Calculated properties

cubic copper [Fm-3m, No. 225], solute element Al at the (100)-oriented free surface, surface: vicinal (9 -1 1), unreconstructed, step direction: [011], terrace width: 11.4 Å, line density: 1 Al per 7.6 Å of step, site: step edge, substituting Cu
functional: DFT-PBEsol
height above the unrelaxed step edge: -0.02 Å
offset from the unrelaxed step edge towards the lower terrace: -0.02 Å
shortest Al-Cu distance: 2.50 Å

O vacancy near the interface of SiO2 on the ±c polar faces of 4H-SiC, 0.7 Å into the amorphous SiO2 from interface 2, the C face, (000-1), of 4H-SiC against SiO2, at a site bonded to 1 C + 1 Si
functional: HISS
remark: one site in one model; the defect moves or rebonds away from this site; the same calculation in HSE06 missed its lab check
effective correlation energy U (charge -1): -0.84 eV

monoclinic (P21/c) Hf0.5Zr0.5O2 with Ti on 6.25% of the cation sites, clamped to the polar phase's (001) plane at -2% biaxial strain, in its own lowest orientation, one quasi-random Hf15Zr15Ti2O64 cell
functional: r²SCAN+rVV10
remark: not checked against measurements
shortest edge of the pseudocubic cell: 4.918 Å
middle edge of the pseudocubic cell: 5.138 Å
longest edge of the pseudocubic cell: 5.328 Å

α-aluminium oxide [R-3c, No. 167], interstitial arsenic (As_i)
functional: DD-RSH-CAM
remark: the guest may have taken a host atom's site
distance from the As atom to its nearest neighbour, O (charge +5): 1.75 Å
distance from the As atom to its nearest neighbour, Al (charge -3): 2.15 Å

perovskite BaTiO3 with 6 Ti replaced by Zr in a supercell of 8 formula units, one SQS supercell relaxed to zero stress, P4mm symmetry
functional: DD-PBE0 on r²SCAN+rVV10 geometries
remark: not checked against measurements; its symmetry isn't settled
calculated band gap: 4.51 eV

an isolated pair of neutral Mg and V atoms, lowest electronic state found, head-on collision, by centre-of-mass energy
functional: scalar-relativistic PBE0
remark: not checked against measurements
distance of closest approach (at 1000 eV): 0.4206 Å
distance of closest approach (at 3000 eV): 0.268 Å

the reaction CH2NH2* → CHNH2* + H* on N/Ti-terminated TiN(100)
functional: RPBE//rev-vdW-DF2
activation barrier from the adsorbed reactant: 1.60 eV

Ir(211) bearing an EtCp adlayer, supercell area of 1.09 nm²
functional: RPBE//rev-vdW-DF2
remark: not checked against measurements; a forced packing, past saturation
mean formation energy per adsorbate (3.7 per nm², against CH4(g) and H2(g)): 8.17 eV

OH-terminated amorphous InGaZnO4 (6.9 OH nm⁻²), O atom (in CO2; bonded to C, and to In of the surface) of reacted CO2 (turned into CHO3 (with OH from the slab, on In and Zn)), surface coverage 0.86 nm⁻²
functional: r²SCAN ΔSCF on r²SCAN+rVV10 geometries
remark: its lab check passed, but had no case like this; one small patch, and a learned potential made the glass; the surface is metastable, as it has a lower form; other products may be lower
core-level O 1s binding energy (from the vacuum level of the adsorbate-free surface, calibrated to one measured line): 537.01 eV
core-level O 1s binding-energy shift (relative to the substrate's own line): 2.47 eV
initial-state part of the O 1s shift (relative to the substrate's own line): 0.97 eV
final-state (screening) part of the O 1s shift (relative to the substrate's own line): 1.50 eV

silanol-terminated SiO2 (α-cristobalite, (101) face) with 4.9 single ≡Si–OH sites per nm², Zr atom (in C9H17N2Zr; bonded to 2 N and 5 C, and to O of the surface) of the adsorbed product of the step O-H* + ZrCp(NMe2)3 → O-Zr(C5H5)(NMe2)2* + HNMe2, surface coverage 0.61 nm⁻²
functional: PBEsol ΔSCF on r²SCAN+rVV10 geometries
remark: not checked against measurements; the product may have lower forms; less sure for a transition metal in a compound
core-level Zr 3d5/2 binding-energy shift (relative to Zr bonded to 3 N and 5 C in gaseous ZrCp(NMe2)3): 0.93 eV

β-Ga2O3 [C2/m], interstitial N, in its lowest form at each charge
functional: DFT-HSE06
remark: the supercell may bias an open shell's anisotropy; not checked against measurements
transition level above the valence band top at a hydrostatic volume change of -1.5% (+1/0): 2.141 eV
transition level above the valence band top at a hydrostatic volume change of +1.5% (+1/0): 2.168 eV
transition level above the valence band top at -2% biaxial strain in the (001) plane (+1/0): 2.320 eV
transition level above the valence band top at +2% biaxial strain in the (001) plane (+1/0): 1.876 eV
transition level above the valence band top at -1% strain under uniaxial stress along [100] (+1/0): 2.152 eV
transition level above the valence band top at +1% strain under uniaxial stress along [100] (+1/0): 2.152 eV

Ni adatom on freestanding monolayer 1T-SnSe2
functional: r²SCAN+rVV10
remark: such values missed their lab check
transition level above valence band (+2/+1): -0.57 eV
transition level below conduction band (+2/+1): 1.67 eV
transition level relative to the vacuum level (+2/+1): -6.91 eV
transition level above valence band (+1/0): 0.43 eV
transition level below conduction band (+1/0): 0.67 eV
transition level relative to the vacuum level (+1/0): -5.90 eV

dissociative (e,2e) reaction of gas-phase PdCl yielding Pd⁺ and atomic Cl
functional: CCSD(T)//ωB97X-D3(BJ)
remark: not checked against measurements; includes a large, rough spin-orbit shift
thermochemical threshold energy at 0 K: 11.09 eV

gaseous NHCl2, name: dichloroamine
functional: PBE0-D3(BJ)//ωB97X-D3(BJ)
remark: not checked against measurements
adiabatic ionization energy: 9.34 eV
adiabatic electron affinity (the anion is in loosely held pieces): 2.32 eV
anion vertical detachment energy (the anion is in loosely held pieces): 4.14 eV

gas-phase dissociation Zr(iPr)Cl3 → ZrCl3 + iPr
functional: r²SCAN-D4//ωB97X-D3(BJ)
remark: not checked against measurements
bond dissociation energy at 0 K: 2.49 eV

AlN (wurtzite), Y content 8.33% of all cation sites, Y in alternate (0001) layers only, Al44Y4N48 supercell, zero stress
functional: r²SCAN+rVV10
density: 3.516 g/cm³
effective polar phonon frequency (perpendicular to c): 635 cm-1
effective polar phonon frequency (along c): 578 cm-1

zinc blende GaN with Zn on 12.5% of the cation sites and Ti on 12.5% of the cation sites, stress-free, one quasi-random Ga36Zn6Ti6N48 cell
functional: r²SCAN+rVV10
volume per cation site: 22.97 Å³

a shorted capacitor of polar (Pca21) Hf0.5Zr0.5O2 (001) between N-ended NbN(111) electrodes, 8 cation planes thick, ordered alloy, rock-salt NbN strained to fit the film, abrupt single-domain model, polarization counted from cubic fluorite, at the interface that the polarization points toward
functional: r²SCAN+rVV10
remark: not checked against measurements; an electrode reconstructed; the film reconstructed here
areal density of contacts from the film's Hf to the electrode's Nb: 12.6 per nm²
shortest length of contacts from the film's Hf to the electrode's Nb: 3.28 Å
mean length of contacts from the film's Hf to the electrode's Nb: 3.60 Å

reactant complex of the gas-phase reaction Al(CH3CH(CH3)O)(CH3)2 + Si(O)(OSiH3)3 → Al(CH3C(CH3)O)(CH3)2 + Si(OH)(OSiH3)3, doublet; second reactant: a molecular model of a non-bridging oxygen, which is an Si-O radical; surface modeled: silica
functional: PBE0-D3(BJ)//ωB97X-D3(BJ)
remark: not checked against measurements
enthalpy at 298 K relative to the separated reactants: -279.4 kJ/mol

Ti5Si3 [P63/mcm], Na migration by the vacancy mechanism, on Ti's site, paired with a vacancy of Ti
functional: DFT-r2SCAN
remark: this method missed its lab check
activation energy of diffusion at a fixed vacancy concentration: 2.66 eV

amorphous Ta2O5 surface with an OH density of 4.7 nm⁻², reaction [C2H3O2]H* + Ru(EtCp)2 → [C2H3O2]Ru(EtCp)* + EtCpH (Ru(EtCp)2 = bis(ethylcyclopentadienyl)ruthenium) at a full inhibitor layer of acetic acid (bound by AcOH + OH* → C2H3O2* + H2O; 3.9 per nm²), surface cell area 1.27 nm²
functional: ωB97M-V//r²SCAN+rVV10
remark: not checked against measurements; one patch of a glass that a learned potential made; the reference layer relaxed to a lower form; the slab has a lower form
transition-state energy (relative to the separated reactants): 0.79 eV
activation barrier (from the adsorbed state): 1.74 eV
reaction energy (from the separated reactants to the adsorbed products): 0.29 eV
reaction energy (from the separated reactants to the separated products): 0.92 eV

rutile TiO2 with 5 Ti replaced by Zr in a supercell of 8 formula units, single quasirandom supercell relaxed to zero stress, Imm2, referred to the ideal rutile cell with a ≤ b
functional: DFT-PBEsol
remark: the same calculation in PBEsol on the r2SCAN+rVV10 structure missed its lab check
optical permittivity along a: 5.49
optical permittivity along b: 5.49
optical permittivity along c: 6.41

gaseous nitrosyl fluoride (FNO), F atom (bonded to N), isolated gas-phase molecule
functional: r²SCAN+rVV10
bond length F-N: 1.54 Å

shorted MIM capacitor with a wurtzite Al0.67Sc0.33N(0001) dielectric and W(110) electrodes, 6 cation layers, cation-ordered alloy with the minority species in zigzag chains, body-centered cubic W strained into lattice match with the film, sharp-interface monodomain model
functional: TASK on r²SCAN+rVV10 geometries
remark: not checked against measurements; the film is so thin that its interfaces distort its middle
out-of-plane electric field in the film (negative if it opposes the polarization): 5.3 MV/cm